zero-bias MIM junction of FE Hf0.5Zr0.5O2(111) (Pca2_1) with Co(0001) on both sides, 6 cation planes thick, ordered alloy, hcp Co strained to fit the film, abrupt single-domain model, polarization counted from cubic fluorite, at the interface that the polarization points toward by r²SCAN+rVV10 (remark: not checked against measurements) => surface density of contacts between the film's O and the electrode's Co 11.0 per nm², shortest contact distance between film O and electrode Co atoms 2.01 Å, interatomic distance averaged over O(film)···Co(electrode) contacts 2.08 Å, surface density of contacts between the film's Hf and the electrode's Co 13.3 per nm², shortest contact distance between film Hf and electrode Co atoms 2.84 Å, interatomic distance averaged over Hf(film)···Co(electrode) contacts 3.09 Å
ferroelectric orthorhombic (Pca2_1) Hf0.5Zr0.5O2(001) sandwiched between short-circuited Co-terminated CoSi2(001) electrodes, 8 cation planes thick, ordered alloy, fluorite-type CoSi2 strained to fit the film, abrupt single-domain model, polarization counted from cubic fluorite, at the interface that the polarization points toward by r²SCAN+rVV10 (remark: not checked against measurements; the electrode is strained by up to 5.1%; the film reconstructed here) => surface density of contacts between the film's O and the electrode's Co 7.6 per nm², shortest contact distance between film O and electrode Co atoms 1.90 Å, interatomic distance averaged over O(film)···Co(electrode) contacts 1.90 Å, surface density of contacts between the film's Hf and the electrode's Co 15.1 per nm², shortest contact distance between film Hf and electrode Co atoms 2.90 Å, interatomic distance averaged over Hf(film)···Co(electrode) contacts 3.14 Å